First-principles data

r2SCAN run on lithium oxide (Li₂O) in Pnma finished: vibrational contribution to the free energy at 50 K = 78 meV atom⁻¹, vibrational contribution to the free energy at 100 K = 78 meV atom⁻¹, vibrational contribution to the free energy at 200 K = 73 meV atom⁻¹, vibrational contribution to the free energy at 298 K = 62 meV atom⁻¹, vibrational contribution to the free energy at 600 K = -5 meV atom⁻¹, vibrational contribution to the free energy at 1000 K = -148 meV atom⁻¹